LaNi₄ (R3̄m) by PBEsol → volume per atom 14.3 Å³/atom
TlGd₂CuO₄ (P2₁/m) by r2SCAN+U+rVV10 → volume per atom 17.0 Å³/atom